Simulation summary

| crystal | symmetry | system | method | remark | result | observed |
|---|---|---|---|---|---|---|
| ScGeSb3Te7 | P3m1 | neutral Te vacancy (site 7 of 7), 36-atom cell, from the pure elements | HSE06 | doubtful: it includes the strain energy of another functional's geometry | formation energy E_f 1.68 eV | - |
| Ti4MnAu3 | P4/mmm | Zr substituting for Ti (13-fold site), 6.25% Zr | r²SCAN+rVV10 | - | density of states N(E) averaged over approximately EF ± 0.4 eV 0.717 states/eV per atom; spin polarisation in the vicinity of the Fermi level 11.71 %; largest atomic spin magnetic moment 0.922 μB | - |
| ZrNi2Si2 | P4/nmm, #129 | - | WC | - | density of states N(E) averaged over approximately EF ± 0.2 eV 0.451 states/eV per atom | - |
| Ti3Co2Cu3 | P-62m | Pd substituting for Cu, 1 in 9 | TASK | - | density of states N(E) averaged over approximately EF ± 0.4 eV 0.557 states/eV per atom | - |
| WMoS3Se | Pmn2_1, #31 | 2D sheet, 3-layer | r²SCAN+rVV10 | doubtful | IP 5.88 eV | - |
| Mg3SnSTe2Se | Cm, #8 | - | HSE06 | - | crystallographic density Dx 4.709 g cm⁻³; mean nearest-neighbour distance 2.729 Å; a 13.48 Å; lattice parameter b 4.050 Å; unit-cell parameter c 7.298 Å; interaxial angle β in the conventional cell 99.02 ° | - |
| La4Zn2O (001) | I4/mmm, #139 | 21.8 Å thick | GAM | - | work function Φ 2.13 eV | - |
| SnS | P212121 | (010) surface, 8.9 Å film | PBEsol | - | IP 4.72 eV | SnS (Pnma): ionisation energy 4.71 eV (single crystal, 300 K, XPS) |
| LaPdMnGe2 | I-4m2, #119 | - | SevenNet-l3i5 (machine-learned potential) | - | modulus of rigidity (Hill average) 28.83 GPa; E_VRH 77.32 GPa; stiffness matrix element C11 123.4 GPa; stiffness matrix element C12 55.36 GPa; stiffness matrix element C13 69.13 GPa; stiffness matrix element C33 96.88 GPa | - |
| Sc3RhNi2Sn3 | P-62m | (10-10) surface, 18.8 Å film | HSE06 | - | work function Φ 3.69 eV | - |
| ScHfSn (100) | P4/nmm, #129 | 8.4 Å thick | r2SCAN | - | mean nearest-neighbour distance 2.954 Å; slab thickness between the outermost nuclei 6.476 Å; shortest interatomic distance d_min 2.901 Å | - |
| MnAu2Ag6 | C2/m | (001) surface, 18.1 Å film | r2SCAN | - | specific surface energy 0.98 J/m^2 | - |